With r²SCAN, we obtain for the neutral point defect H(i) in CaAg2IrF8 (space group P2/m, No. 10) (supercell of 36 atoms) a largest shift of a host atom of 1.649 Å.